Calculated properties

When ZnZr3C (Cmcm, no. 63) is calculated with DFT-r2SCAN, the mass per unit volume is 6.57 g cm⁻³, the energy relative to competing phases is -21 meV per atom, the cohesive energy of the solid is 5.83 eV per atom and the total DOS at the Fermi energy is 0.62 per eV per atom. We ran r²SCAN with spin-orbit coupling on TaAcO4 (Cmc21, no. 36) and found that its r²SCAN-calculated overall uniaxial share of spin polarisation at the conduction band edge is 81 % and its ΔE_valley (VBM, r2SCAN) is 0.000 meV. When CsLu2Cu3Se5 (Cmcm) is calculated with DFT-r2SCAN, the calculated direct band gap is 1.65 eV. When Ru3SnBa4O12 (R-3m, no. 166) is calculated with DFT-r2SCAN, the mass per unit volume is 6.91 g cm⁻³, the energy relative to competing phases is 15 meV per atom and the cohesive energy of the solid is 5.35 eV per atom. We ran DFT-r2SCAN on Ga3Mn2 (P4/mmm, no. 123) and found that its formation enthalpy is -0.19 eV per atom. We ran r²SCAN+rVV10 on the V(Se) (q = 0) defect in Zn2MgSe3 (Cc, no. 9) and found that its vacancy-induced change in total magnetic moment is 0.00 μ_B. We ran DFT-r2SCAN on SrMn4O8 (I4/m) and found that its cell volume per atom is 10.5 Å3/atom. When the (100) face of SnAl4O7 (C2/c, no. 15) is calculated with band alignment in G0W0 (on r²SCAN's bands), the ionisation potential of the most stable crystal face from one-shot GW is 7.72 eV and the one-shot GW electron affinity at the most stable facet is 2.48 eV. We ran HSE06 with spin-orbit coupling where it matters, over all directions on InLuO3 (Ibca, no. 73) (carriers: electrons) and found that its effective mass of electrons is 0.33 mₑ. We ran r²SCAN+rVV10 on the (231) face of GaN5O14 (I-4, no. 82) (remark: perhaps lowered by a distortion) and found that its specific surface energy is 0.31 J/m2. When ZnNi8 (Immm, no. 71) is calculated with r²SCAN+rVV10, the formation enthalpy is -0.03 eV per atom. We ran the study of a defect (r²SCAN, against HSE06's band edges, with one trapped carrier's self-interaction removed) on the Sb(Si) defect in sinoite (Si2ON2) and found that its defect formation energy (DFE) with EF at the center of the band gap, under defect-favoring growth conditions is 4.92 eV.